Computed values

| Formula | Space group | Functional | Result |
|---|---|---|---|
| Ba2PtBi2 | C2/m, no. 12 | r2SCAN+rVV10 | mean Bader basin volume (Ba) 29.6 Å³; mean Bader basin volume (Pt) 29.8 Å³; mean Bader basin volume (Bi) 39.7 Å³ |
| D019 Fe3Ga | P6_3/mmc, no. 194 | r2SCAN meta-GGA | permittivity at 633 nm (ε1) -3.4; permittivity at 633 nm (ε2) 24 |
| Sr3PtIn3Ge2 | P-62m | r2SCAN meta-GGA | states at the Fermi level per eV per atom of its element (Sr 4d) 0.26; states at the Fermi level per eV per atom of its element (Pt 5d) 0.13; states at the Fermi level per eV per atom of its element (In 5s) 0.054; states at the Fermi level per eV per atom of its element (In 5p) 0.35; states at the Fermi level per eV per atom of its element (Ge 4s) 0.006; states at the Fermi level per eV per atom of its element (Ge 4p) 0.37 |
| Sc6SiS5 | C2/m | r2SCAN meta-GGA | mean interband ε2 from 800 to 2500 nm 7.1 |